First-principles data

Fe₆BGe₂ in P6̄2m, Sb_Ge, 1 in every 6 substituted; r2SCAN; lattice constant a 6.348 Å; lattice constant c 3.006 Å; mean distance from the doped site to its 9 nearest neighbours 2.580 Å; change in volume per atom 2.530 %
Co₃NiSiGe in Pmn2₁, neutral V_Si, cell size N_atoms = 24; LDA; density of states within about 0.4 eV of the Fermi level 1.142 states/eV per atom; spin polarisation near the Fermi level -28.63 %; net spin moment of the cell 8.168 μB; largest spin moment on one atom 1.099 μB